Simulation summary

Crystal	Space group	Method	Mean plasma frequency [eV]
LuRu6P4	P-6m2	r2SCAN, from the Fermi surface	3.11
Chevrel phase LiMo$_6$Se$_8$	-	r2SCAN, from the Fermi surface	1.32